Calculated properties

Compound, Case, Functional, La 6s character of the excess-electron orbital in the relaxed anion [%], La 5d character of the excess-electron orbital in the relaxed anion [%], Proportion of the added electron's orbital lying outside the occupied shells of the free atoms at the optimized anion geometry [%], r.m.s. radius of the attached electron's orbital in the geometry-optimised anion [angstrom]
gaseous LaMe2, name: dimethyllanthanum, ωB97M-V//ωB97X-D3(BJ), 67, 19, 13, 3.0
gaseous LaMe2(OH), name: hydroxodimethyllanthanum, ωB97M-V//ωB97X-D3(BJ), 43, 19, 34, 3.3
gaseous LaOBr, name: bromooxolanthanum, ωB97M-V//ωB97X-D3(BJ), 62, 8, 27, 3.0